Formula & Case & Functional & Remark & Result \\
\hline
T-phase (P42/nmc) HfO$_{2}$ (112) film with 10 layers of metal ions and vacuum on both sides & indexed with a = 3.6 Å, b = 3.6 Å, c = 5.2 Å, no adsorbates & PBEsol on r²SCAN+rVV10 geometries & not checked against measurements; the film left that phase as it relaxed, and what it became depends on the search & excess energy per surface area (mean of both faces, relative to the crystal) 1.360 J/m²; energy relative to the bulk monoclinic (P21/c) phase 443.5 meV per cation; magnitude of the difference between its faces' vacuum levels 0.01 eV \\
Pca2_1 Hf$_{0.5}$Zr$_{0.5}$O$_{2}$ (101) slab in vacuum (7 cation layers) & polar axis along c, alternating Hf and Zr planes, clean surfaces & r²SCAN on r²SCAN+rVV10 geometries & not checked against measurements; includes the effect of the field from its faces' net charge & excess energy per surface area (mean of both faces, relative to the crystal) 1.929 J/m²; energy relative to the bulk monoclinic (P21/c) phase 687.7 meV per cation \\
Pca2_1 ZrO$_{2}$ (011) slab in vacuum (16 cation layers) & without surface passivation, polar axis along [001], surfaces designated by the film's polarization as cut & PBEsol on r²SCAN+rVV10 geometries & not checked against measurements; the film left that phase as it relaxed, and what it became depends on the search & excess energy per surface area (mean of both faces, relative to the crystal) 1.334 J/m²; energy relative to the bulk monoclinic (P21/c) phase 249.2 meV per cation; vacuum level at the polarization's positive face minus that at its negative face 0.00 eV \\